DFT results

According to RPA@r2SCAN, ZrTaAu8 in No. 65 has a formation energy of -0.1 eV per atom.
At the HSE06 hybrid DFT level, RhCo3Ni2Pt6 in No. 139 shows a net magnetic moment of 1.0 μB per atom.
According to PBEsol+SOC, Gd2CN2O2 in No. 164 (+1.5% biaxial strain in the (0001) plane) has a calculated band gap of 2.7 eV.
At the r2SCAN meta-GGA level, FeCo4Ni3 in No. 25 shows a volume of 11 Å³ per atom.